Calculated properties

* Y4As3Te (P6_3/mmc, No. 194), iodine substitutional on tellurium (I_Te), 1-in-6 replacement: DFT-PBEsol density of states within about 0.4 eV of the Fermi level 0.279 states/eV per atom
* TiNbWN3 (P3m1, No. 156), neutral niobium on the titanium site (Nb_Ti), 24 atoms per supercell: DFT-PBEsol density of states within about 0.4 eV of the Fermi level 0.211 states/eV per atom
* Zr2TiCo2Si3 (Cmc21): DFT-r2SCAN density of states within about 0.4 eV of the Fermi level 0.732 states/eV per atom, energy of mixing from Zr3Co2Si3 and Ti3Co2Si3 in the Cmcm structure 14.23 meV/atom
* ZrPd4Zn5 (P4/mmm), neutral Zr vacancy, 40-atom cell: r2SCAN+SOC density of states within about 0.4 eV of the Fermi level 0.433 states/eV per atom
* NiV2Se6 (C2/m, No. 12), hafnium substitutional on vanadium (Hf_V), 1-in-6 replacement: N12-SX density of states within about 0.4 eV of the Fermi level 0.143 states/eV per atom
* Ti6SnGePt (P-6, No. 174): DFT-PBEsol density of states within about 0.4 eV of the Fermi level 1.018 states/eV per atom, energy of mixing from Ti6Ge2Pt and Ti6Sn2Pt in the P-62m structure -5.292 meV/atom
* MnCo7 (Fm-3m, No. 225), neutral cobalt vacancy (V_Co) (next to 10 Co and 2 Mn), 32 atoms per supercell: r2SCAN+rVV10 density of states within about 0.4 eV of the Fermi level 0.719 states/eV per atom, spin polarisation near the Fermi level -58.17 %, net spin moment of the cell 62.36 μB, largest spin moment on one atom 3.452 μB
* ordered Ta0.75Nb0.25W2 (P3m1, No. 156), neutral tungsten vacancy (V_W) (site 1 of 8), 36 atoms per supercell: r2SCAN+rVV10 density of states within about 0.4 eV of the Fermi level 0.564 states/eV per atom
* Hf6HgPb2 (P-62m, No. 189): r2SCAN+rVV10 density of states within about 0.4 eV of the Fermi level 0.633 states/eV per atom
* ScTaCr4 (F-43m, No. 216), neutral scandium vacancy (V_Sc), 24 atoms per supercell: DFT-PBEsol density of states within about 0.4 eV of the Fermi level 0.997 states/eV per atom
* Sc4PSe2S (P2/m, No. 10), iodine substitutional on sulfur (I_S), 1-in-4 replacement: DFT-HSE06 density of states within about 0.4 eV of the Fermi level 0.375 states/eV per atom
* La8Ge5Te (I-4, No. 82), lead substitutional on germanium (Pb_Ge) (site 1 of 2), 1-in-10 replacement: AM05 density of states within about 0.4 eV of the Fermi level 0.738 states/eV per atom
* IrRh2Co3Ni2 (C2/m, No. 12): DFT (LDA) density of states within about 0.4 eV of the Fermi level 1.531 states/eV per atom, spin polarisation near the Fermi level -24.32 %, largest spin moment on one atom 1.472 μB
* Zr4InN2 (Cmcm), Ga substituting for In, 1 in 4: HISS density of states within about 0.4 eV of the Fermi level 0.293 states/eV per atom
* Ti2Ni (Fd-3m, No. 227), lutetium substitutional on titanium (Lu_Ti) (14-fold site), 1-in-16 replacement: DFT-PBEsol density of states within about 0.4 eV of the Fermi level 1.458 states/eV per atom
* ordered Ta0.5Nb0.5W3 (P4/mmm, No. 123), neutral niobium on the tantalum site (Nb_Ta), 32 atoms per supercell: DFT-r2SCAN density of states within about 0.4 eV of the Fermi level 0.389 states/eV per atom
* Zr2Cu2P3 (P-1, No. 2), oxygen substitutional on phosphorus (O_P) (next to 4 Cu and 3 Zr), 1-in-12 replacement: DFT-HSE06 density of states within about 0.4 eV of the Fermi level 0.271 states/eV per atom
* LaCo3CuC (P6/mmm, No. 191): r2SCAN+SOC density of states within about 0.4 eV of the Fermi level 0.708 states/eV per atom
* Au3Cu8 (C2/m, No. 12): DFT-r2SCAN density of states within about 0.4 eV of the Fermi level 0.287 states/eV per atom
* NiCu2Si (Fmmm, No. 69): DFT-r2SCAN density of states within about 0.4 eV of the Fermi level 0.351 states/eV per atom
* Ta4VMoC4 (P-1, No. 2): DFT-r2SCAN density of states within about 0.4 eV of the Fermi level 0.554 states/eV per atom
* Rh3Ga4 (R-3m, No. 166), iridium substitutional on rhodium (Ir_Rh) (14-fold site), 1-in-12 replacement: DFT-HSE06 density of states within about 0.4 eV of the Fermi level 0.352 states/eV per atom
* MnFePt2Ni2 (P1, No. 1), cobalt substitutional on nickel (Co_Ni), 1-in-8 replacement: DFT-PBEsol density of states within about 0.4 eV of the Fermi level 1.324 states/eV per atom, spin polarisation near the Fermi level -4.33 %, net spin moment of the cell 2.447 μB, largest spin moment on one atom 2.908 μB
* Ba2Au2Al6Si3 (I4mm, No. 107), cadmium substitutional on aluminum (Cd_Al) (next to 1 Al and 4 Au), 1-in-12 replacement: DFT-HSE06 density of states within about 0.4 eV of the Fermi level 0.266 states/eV per atom
* ZrAgGe2 (P4/nmm, No. 129): DFT-r2SCAN density of states within about 0.4 eV of the Fermi level 0.385 states/eV per atom
* LaScNi10 (Pmmm, No. 47), neutral nickel vacancy (V_Ni) (site 2 of 5), 24 atoms per supercell: DFT-r2SCAN density of states within about 0.4 eV of the Fermi level 0.903 states/eV per atom, spin polarisation near the Fermi level -50.24 %, net spin moment of the cell 6.986 μB, largest spin moment on one atom 0.593 μB
* Zr3N2 (C2/m): DFT-PBEsol density of states within about 0.4 eV of the Fermi level 0.444 states/eV per atom
* Mg3Ir2RhSn3 (P-62m, No. 189), neutral native rhodium interstitial (Rh_i), 27 atoms per supercell: DFT-HSE06 density of states within about 0.4 eV of the Fermi level 0.348 states/eV per atom
* MgPt9Al2 (P4/mmm, No. 123), silicon substitutional on aluminum (Si_Al), 1-in-8 replacement: r2SCAN+SOC density of states within about 0.4 eV of the Fermi level 0.611 states/eV per atom
* fcc Ir (Fm-3m), Re substituting for Ir, 6.25% Re: DFT (LDA) density of states within about 0.4 eV of the Fermi level 0.924 states/eV per atom
* Zr6PdIn (Pm-3, No. 200), lead substitutional on indium (Pb_In), 1-in-4 replacement: DFT-r2SCAN density of states within about 0.4 eV of the Fermi level 0.990 states/eV per atom
* Ca2Pt6Si3 (P31m, No. 157): r2SCAN+D3(BJ)-ATM density of states within about 0.4 eV of the Fermi level 0.357 states/eV per atom